DFT results

Cu2SiS3 [Cmc21], (100) surface | the study of adsorption in HSE06 (starting from r²SCAN's structures) | adsorption energy of S by HSE06 1.52 eV
(101) Zr2Ga3 surface [Fdd2] | DFT (PBEsol) | surface energy 1.81 J/m2
(111) Nb3Zn3N surface [Fd-3m] | DFT (r2SCAN) | surface energy 2.13 J/m2
As2Te2S [R-3m], (0001) surface | r²SCAN+rVV10 | semilocal electron affinity 3.88 eV | semilocal ionisation energy 4.48 eV
Zn2Si2As3P [C2] | DFT (r2SCAN) | volume 20.8 Å³/atom
Ta3Te4S2 [C2/m] | r²SCAN+D4 | shear modulus 15 GPa | Young's modulus 39 GPa
(102) Bi4MnFe3O12 surface [P1] | r²SCAN+rVV10 (remark: from the mean of two faces 0.7 eV apart) | semilocal electron affinity 3.61 eV | semilocal ionisation energy 4.39 eV
CsLaZnTe3 [Cmcm] | DFT (r2SCAN) | electronic permittivity by r2SCAN 5.84
Ho2Ir3Ga9 [Cmcm], neutral Ga vacancy | DFT (r2SCAN) (remark: 4f moments left out) | change of the net moment by a vacancy 0.00 μB
PtZn2Al [F-43m], neutral Zn vacancy | DFT (r2SCAN) | change of the net moment by a vacancy 0.00 μB
InAl2N3 [Cmc2_1], no spin | DFT (r2SCAN) | formation energy -1.06 eV/atom
Hf2TiN3 [P63/mmc], (10-10) surface, slab: large | DFT (r2SCAN) | adsorption energy of F by r2SCAN -2.962 eV
(211) Ag16InB15Se32 surface [I-4] | DFT (r2SCAN) | surface energy 0.28 J/m2
(11-1) CaNbF6 surface [R-3m] | DFT (r2SCAN) | surface energy 0.27 J/m2
Hf4AuC2N [R-3m] | DFT (r2SCAN) | density 13.87 g/cm³ | energy above competing phases 37 meV/atom | cohesive energy 7.29 eV/atom | states at Fermi level 0.38 per eV per atom
ZnAl2SnN4 [I-42m], neutral N vacancy, N-rich | DFT (r2SCAN) | formation energy 3.25 eV
ordered Mg0.25Zn0.75Te [I-42m], pair: Mg Zn | PET-MAD, in a cluster expansion on structures that the potential relaxed and DFT didn't | share of antisites at 1000 K by a learned potential's cluster expansion 75 % | ordering energy by a learned potential's cluster expansion -1 meV per atom
NaCl-type SnAs | DFT (r2SCAN) | volume 23.8 Å³/atom
HfAu2 [I4/mmm] | DFT (r2SCAN) (remark: the magnetic order is undecided) | largest atomic moment 0.09 μB | magnetisation 0.04 T | size of the spin polarisation at Fermi level 27 %
SrCu2Ga3 [P6/mmm] | r²SCAN+rVV10 | mean surface energy of the equilibrium shape 1.166 J/m² | share of the equilibrium shape on its main form of face 38 % | flatness of the equilibrium shape 1 | elongation of the equilibrium shape 1.32 | sphericity of the equilibrium shape 0.95 | formation energy of a 5 nm particle -0.178 eV per atom
ScSiSe3 [P-31m] | DFT (r2SCAN) | bulk modulus 22 GPa
KNa2GdI6 [C2] | r²SCAN+rVV10 | formation energy -1.55 eV/atom
(0001) LaMgAuP2 surface [P3m1] | DFT (r2SCAN) (remark: may be polar) | surface energy 0.77 J/m2
(100) Li2PdGa surface [F-43m] | DFT (r2SCAN) | surface energy 1.03 J/m2